Q: What does r2SCAN give for the neutral C vacancy (Vac_C) (site 1 of 2) in V5Al2C3 (R-3m) (40-atom simulation cell)?
A: The near-Fermi-level density of states (DOS, window half-width ≈ 0.4 eV) is 0.532 states/eV per atom.

Task: estimate the PBEsol result for a Pd-on-Ni substitution (PdNi) (next to 1 Pt and 7 Si) in PtNi3Si5 (P3m1) (1-in-12 replacement).
Answer: near-Fermi-level density of states (DOS, window half-width ≈ 0.4 eV) 0.303 states/eV per atom

Task: estimate the r2SCAN+rVV10 result for HfCo2P2 (P-3m1).
Answer: near-Fermi-level density of states (DOS, window half-width ≈ 0.4 eV) 0.671 states/eV per atom

Task: estimate the HLE17 result for the neutral Mg vacancy (VMg) (next to 5 Au and 8 Mg) in Mg3ZrAu2 (Pmc21) (24-atom simulation cell).
Answer: near-Fermi-level density of states (DOS, window half-width ≈ 0.4 eV) 0.550 states/eV per atom

Q: What does PBEsol give for HfNbTi2O8 (Pmm2)?
A: The near-Fermi-level density of states (DOS, window half-width ≈ 0.4 eV) is 0.336 states/eV per atom.

Q: What does mBEEF give for La4Ce2CoSn2 (Amm2)?
A: The near-Fermi-level density of states (DOS, window half-width ≈ 0.4 eV) is 1.426 states/eV per atom, the spin polarisation of the electronic states near the Fermi level is 37.58 % and the highest spin moment of any atom is 1.166 μ_B.

Task: estimate the r2SCAN result for the neutral Pd vacancy (VPd) in Ba2PtPdGa6 (R-3m) (40-atom simulation cell).
Answer: near-Fermi-level density of states (DOS, window half-width ≈ 0.4 eV) 0.309 states/eV per atom

Task: estimate the HSE06 result for MnPdP (P4/nmm).
Answer: near-Fermi-level density of states (DOS, window half-width ≈ 0.4 eV) 0.329 states/eV per atom, spin polarisation of the electronic states near the Fermi level 9.52 % and highest spin moment of any atom 2.952 μ_B

Task: estimate the PBEsol result for a neutral Fe-on-Ge antisite in Fe3Ge (Pm-3n) (32-atom cell).
Answer: near-Fermi-level density of states (DOS, window half-width ≈ 0.4 eV) 0.785 states/eV per atom, spin polarisation of the electronic states near the Fermi level -10.04 %, net magnetic moment of the simulation cell (spin only) 55.05 μ_B and highest spin moment of any atom 2.291 μ_B

Q: What does HSE12s give for a Ni-on-Au substitution (NiAu) in Sr5Au2Ag (Fmmm) (1-in-8 replacement)?
A: The near-Fermi-level density of states (DOS, window half-width ≈ 0.4 eV) is 0.575 states/eV per atom.

Task: estimate the BEEF-vdW result for a Cd-on-Ti substitution (CdTi) in Ti2AlC MAX phase (1-in-16 replacement).
Answer: near-Fermi-level density of states (DOS, window half-width ≈ 0.4 eV) 0.485 states/eV per atom

Q: What does PBEsol give for a Mg-on-Ag substitution (MgAg) (site 2 of 4) in Ag4Cu5 (P3m1) (doped with 3.57% magnesium)?
A: The near-Fermi-level density of states (DOS, window half-width ≈ 0.4 eV) is 0.298 states/eV per atom.

Q: What does LDA give for In substituting for Pd in TiPd2 (I4/mmm) (1 in 18)?
A: The near-Fermi-level density of states (DOS, window half-width ≈ 0.4 eV) is 0.606 states/eV per atom.

Q: What does rMS-RPBEl give for In substituting for Si in RuNi3Si8 (Fmmm) (1 in 16)?
A: The near-Fermi-level density of states (DOS, window half-width ≈ 0.4 eV) is 0.250 states/eV per atom.

Task: estimate the r2SCAN result for neutral Si on the Mn site (SiMn) (next to 8 Mn and 4 Si) in Mn6GeSi (P4/mmm) (32-atom simulation cell) (remark: doubtful: the cells may be in different spin or electronic states, so their differences needn't come from the stated change).
Answer: near-Fermi-level density of states (DOS, window half-width ≈ 0.4 eV) 0.622 states/eV per atom, spin polarisation of the electronic states near the Fermi level -35.52 %, net magnetic moment of the simulation cell (spin only) 60.3 μ_B and highest spin moment of any atom 3.509 μ_B

Q: What does OFR2 give for a neutral Sb interstitial in Pt12AuSb3 (P4/mmm) (32-atom cell) (remark: doubtful: the cell's symmetry or starting geometry may have kept it from a lower structure)?
A: The near-Fermi-level density of states (DOS, window half-width ≈ 0.4 eV) is 0.652 states/eV per atom.